Simulation summary

- BaAg2InSe4(100) in I-42m, t_film = 3.6 Å: r²SCAN mean distance to the nearest neighbour 2.583 Å, distance between the film's outermost nuclei 2.638 Å, shortest distance between two atoms 2.468 Å
- LaNiGe(100) in P4/nmm, t_film = 8.4 Å: r²SCAN mean distance to the nearest neighbour 2.510 Å, distance between the film's outermost nuclei 6.606 Å, shortest distance between two atoms 2.370 Å
- Ru4Rh3(0001) in P63/m, t_film = 10.7 Å: r²SCAN mean distance to the nearest neighbour 2.599 Å, distance between the film's outermost nuclei 8.544 Å, shortest distance between two atoms 2.561 Å
- VPd2Au2(110) in I4/mmm, t_film = 5.9 Å: r²SCAN mean distance to the nearest neighbour 2.663 Å, distance between the film's outermost nuclei 4.043 Å, shortest distance between two atoms 2.500 Å